Computed values

Formula; Case; Functional; Kinetic energy of N along the surface normal at t = 54.76 fs [eV]; Kinetic energy of N along the surface normal at t = 70.9 fs [eV]; Kinetic energy of N along the surface normal at t = 85.61 fs [eV]; Kinetic energy of N along the surface normal at t = 102.33 fs [eV]
initially bare cubic TaN(100), then modified (N replaced by O: 5.2 per nm²); recoil ejection of N from the surface, kick along the outward normal to the N atom, which has 4 N-Ta bonds to the surface and lies 2.38 Å below the highest atom, 0.77 nm² cell at 0 K, one trajectory after a recoil of 11.41 eV; r2SCAN molecular dynamics; 0.90; 0.78; 0.74; 0.71